First-principles data

formula	system	functional	remark	isotropic ¹¹⁵In hyperfine coupling a [MHz]	axial ¹¹⁵In hyperfine coupling b (A∥ = a + 2b) [MHz]
c-indium(III) oxide	Hg substituting for In (Hg$_{\mathrm{In}}$), charge 0, spin 1/2, on the In site with 6 O at a mean 2.19 Å, about C2 symmetry, nucleus: In with 6 O at 2.12 to 2.23 Å, 2.23 Å from the atom with the most spin, mean of 2 alike	HSE	the isotropic part lacks core polarization	-62.2	-0.61